Computed values

Calculations on a sheet of NbMoSe4 with vdW-DF-cx yield an average DOS within approximately ±0.2 eV of the Fermi level of 0.663 states/eV per atom. With GGA-PBE, we obtain for AgHgS (Cmcm, No. 63) (remark: doubtful) an average DOS within approximately ±0.4 eV of the Fermi level of 0.151 states/eV per atom. Calculations on LaIn3 (Pm-3m, No. 221) with GGA-PBE yield an incompressibility of 49 GPa. Calculations on ZrVTi2Ge2Si6 (C2, No. 5) with r²SCAN yield a mean distance between the vanadium site and the 10 closest atoms of 2.657 Å. With AM05, we obtain for TiOsP (P-62m, No. 189) an average DOS within approximately ±0.2 eV of the Fermi level of 0.715 states/eV per atom. With LAK, we obtain for Ca3AsSb (Pmm2, No. 25) a computed E_g of 1.15 eV. With r²SCAN, we obtain for WRuO4 (Cmmm, No. 65) ((010) plane strained biaxially by -3%, remaining dimensions unchanged) an average DOS within approximately ±0.2 eV of the Fermi level of 0.384 states/eV per atom. With SevenNet-0 (machine-learned potential), we obtain for CsKH6PbO6 (R3, No. 146) an E_form of -1.20 eV atom⁻¹. Calculations on CePdSn (F-43m) with r2SCAN+rVV10 (remark: doubtful: the gap is so narrow that the bands may be inverted) yield a conduction-band effective mass of 6.21 m₀. With r²SCAN, we obtain for a sheet of WSe2 (+1% biaxial strain in its plane) a conduction-band effective mass of 0.31 m₀. With rigid-ion Morse (force field), we obtain for ZrGe2SiO8 (C2, No. 5) (C2 atomic arrangement with 100% mixed pairs) a volume per atom of 19.4 A^3/atom. Calculations on a sheet of ScSbSeTe2 (+1% uniaxial strain along a shortest lattice vector, other dimensions held) with HSE06 (remark: doubtful: the k-points may have missed a band edge, or a crossing of bands) yield a computed E_g of 1.26 eV.